CFN (space group Imm2) by rev-vdW-DF2 → atomic volume 16.1 Å³/atom
Cs2RhF5 (space group P4/mmm) by WC (remark: doubtful) → DOS near EF (about ±0.2 eV) 0.860 states/eV per atom, spin polarization near the Fermi level -13.13 %